- a-In-W-O (In:W = 5:1) containing an H_i defect, 165-atom model no. 2: HSE06 (relaxed in HSE06) + transition-state theory with r²SCAN prefactors (remark: a learned potential made the glass; the activation energy is too high, to judge by measurements on In-Ga-Zn oxides) log10 of the defect diffusion coefficient in cm²/s at 100 °C, with the Fermi level at the CBM and trapping at charge -1 -23.4, log10 of the defect diffusion coefficient in cm²/s at 200 °C, with the Fermi level at the CBM and trapping at charge -1 -18.6, log10 of the defect diffusion coefficient in cm²/s at 300 °C, with the Fermi level at the CBM and trapping at charge -1 -15.5, log10 of the defect diffusion coefficient in cm²/s at 400 °C, with the Fermi level at the CBM and trapping at charge -1 -13.3
- c-C(CH2CH3)(SiI2)CHCHCHCH on CoSi2(110) with mixed Co/Si termination: optB88-vdW//rev-vdW-DF2 (remark: the same calculation in rev-vdW-DF2 missed its lab check; some starts fell apart, so it may be short-lived) formation energy ΔEf with respect to gaseous CH4, SiH4, HI and H2 3.41 eV
- hydroxylated hexagonal La2O3(0001), with 10.0 OH per nm², band of the bend of OH bonded to three La (the 3rd highest in wavenumber of 4 such; 2 modes per cell) at the reacting site before the step O-H* + HfCl4 → O-HfCl3* + HCl, 1.2 nm² cell: rev-vdW-DF2 (remark: not checked against measurements; one of several forms of this termination) absolute IR intensity A per cell (E-field perpendicular to the surface) 8.2 km/mol
- SrF2 (bulk) (space group Fm-3m), etch reaction SrF2(s) + PEt3(g) → SrF2(PEt3)(g): rev-vdW-DF2//r²SCAN+rVV10 (remark: only r2SCAN+rVV10 has a lab check's verdict) overall ΔE per removed atom 3.41 eV
- V-for-Ti substitution in amorphous TiB2, average over sites: RPBE on r²SCAN geometries (remark: not checked against measurements; a learned potential made the glass) ΔE_sub, reference: bulk V, bulk Ti 0.47 eV
- amorphous phase of In-Ga-Zn-O with 2:1:3 cation stoichiometry, O atom (bonded to 1 In, 1 Ga and 2 Zn; 3.50 Å from the defect) at two interstitial H from a split H2 (charge 0; as one H on metal and a hydroxyl; the metals nearest to either H are Zn at 1.7 Å, Zn at 1.8 Å, Zn at 2.2 Å, In at 2.6 Å and In at 2.8 Å): DFT (r2SCAN) (remark: such values missed their lab check; a learned potential made the glass; the sign means little, as η is near 1) electric quadrupole coupling constant C_Q of the O-17 nucleus -1.97 MHz, quadrupolar asymmetry parameter ηQ 0.98
- monoclinic Ni3Sn4 (space group C2/m): DFT (PBEsol) (remark: not checked against measurements) ballistic conductance per unit area across the (111) plane 0.577 ×10¹⁵ S/m², orientation-averaged ballistic conductance per unit area 0.542 ×10¹⁵ S/m²
- O-site Cl dopant in a-In2O3: hybrid DFT (HSE06) (remark: a learned potential made the glass; not checked against measurements; the sites that gave a value needn't be typical) standard deviation σ of the site-resolved reaction energies for filling oxygen vacancies of charge +2 from ½Cl2 to give defects of charge +1 with the Fermi level at the bottom of the conduction band 0.20 eV
- wurtzite AlN, complex of scandium incorporated on the aluminum sublattice and the nitrogen vacancy, charge -2, spin 1/2, about C1 symmetry, nucleus: N with 4 Al at 1.86 to 1.97 Å, 3.53 Å from the atom with the most spin: hybrid DFT (HSE06) a_iso(¹⁴N) 26.3 MHz, dipolar hyperfine coupling T of ¹⁴N (A∥ = A_iso + 2T) 2.26 MHz, site spin magnetisation (Voronoi-cell integration) 0.058 electrons, s-projected spin magnetization within the atom's PAW sphere 0.009 electrons, spin-up minus spin-down p occupation in the atom's PAW sphere 0.029 electrons
- cubic Co (space group Fm-3m), atomic O_ads on the (111) face, vicinal (332) face without reconstruction, 11.3 Å terraces separated by close-packed B ledges (triangular microfacets), one O per 7.3 Å of ledge, occupying an hcp hollow at the centre of the terrace and bonding to 3 terrace Co: DFT (PBEsol) O magnetic moment 0.1 μB
- reaction Hf(CH3O)(MeCp)2(NH2)* → Hf(MeCp)2(NH2)* + CH3O* on Hf/N-terminated HfN(100): optB88-vdW//rev-vdW-DF2 (remark: this method puts whole depositions too far uphill) ΔEr (each adsorbed species calculated separately) 0.43 eV
- clean Mo(110), band of the skeletal bend at O bonded to C and two Mo (mixed with the Mo-O stretch of O bonded to C and two Mo; one mode per cell) at the reacting site after the step OMe* → H2C=O* + H* (earlier: OMe is adsorbed alone), slab model with a cell area of 1.1 nm²: rev-vdW-DF2 (remark: such values missed their lab check in r2SCAN+rVV10; the product may have lower forms) vibrational frequency in the harmonic approximation 337 cm⁻¹
- tetragonal Pt2Si (space group I4/mmm), freestanding 1.22 nm (112) film, 6-layer slab: RPBE on rescaled r²SCAN geometries (remark: not checked against measurements) E − E_bulk per atom at 0 K 0.187 eV per atom, (E − E_bulk)/A at 0 K (A the nominal surface area) 1.15 J/m^2
- rutile O2Ti, chromium incorporated on the titanium sublattice, charge 0, spin 1, about C2 symmetry, nucleus: Cr with 6 O at 1.76 to 2.08 Å, part of the defect and with the most spin: hybrid DFT (HSE06) (remark: not checked against measurements) nuclear quadrupole coupling e²qQ/h of ⁵³Cr 31.6 MHz, electric field gradient asymmetry parameter 0.12
- Na2Si2O5 glass, one N2 molecule, at one cell's bottleneck, in a ring of 2 Na, 3 Si and 5 O atoms, centred 1.27 Å from the nearest atom of the undisturbed glass, closest contact N to Na 2.46 Å: r²SCAN+rVV10 (remark: a learned potential made the glass; bonds of the glass change; a lower path may be missing) hop length 3.3 Å, net displacement of the most displaced host atom in the barrier-crossing event 0.8 Å, diffusion barrier of that individual hop from its less stable site, with coarser settings 0.32 eV, single-hop migration barrier from the deeper site (coarser settings) 0.56 eV
- thermal ALD of Rh on Rh(100) from Rh(CH2CHCH2)3, then O2, doses: 10 Pa for 2 s then 100 Pa for 10 s, with 5 s purges: a mean-field microkinetic model on r²SCAN+rVV10//rev-vdW-DF2 (worse than guessing on published processes) (remark: this model missed its lab check; the precursor already loosens a ligand as it lands; the model has no sink for the precursor's carbon, so any that stays limits growth; no sign that the precursor is stable; saturation is unsure, as dense layers rebuild the surface) maximum ALD window temperature in a 50–400 °C scan 400 °C